According to LAK on r²SCAN geometries, an O atom (bonded to 1 In and 2 Ga; 3.89 Å from the defect) at interstitial H (charge -1; as H on metal; nearest metals Zn at 1.8 Å, In at 1.9 Å, Zn at 2.8 Å, Ga at 3.0 Å and Zn at 3.2 Å) in amorphous In-Ga-Zn oxide (In:Ga:Zn = 1:2:1) (remark: such values missed their lab check; a learned potential made the glass; usually not the lowest form at this charge; includes a lasting rearrangement of the glass) has a ¹⁷O quadrupole coupling constant (C_Q) of 5.05 MHz.